| Crystal | Symmetry | Theory | Result |
|---|---|---|---|
| UTa3O10 | Fddd | r2SCAN+U | E_above_hull 0.0 meV per atom; D_calc 8.25 g/cm3 |
| MnCsBr2Cl | #123 | r2SCAN+U+rVV10 | conduction-band effective mass 0.32 mₑ |